| Formula | System | Theory | Remark | Free-surface segregation energy from an interstitial site in bulk W (negative if bound) (solute on the TiN fracture surface) [eV] |
|---|---|---|---|---|
| C at the coincidence interface of W(001) with TiN(001) | one solute atom per 0.80 nm², matched at 8:9 surface cells, rotated by 45°, TiN strained by -0.2% and -0.2% | r²SCAN | not checked against measurements; an idealized interface, with no sites tried inside the TiN | 0.09 |